Calculated properties

We ran SevenNet-0 (machine-learned potential) on strontium iron zirconium oxide (SrFe2ZrO6) (space group P4/mmm) and found that its lowest zone-center optical phonon frequency (negative if imaginary) is -268.2 cm-1.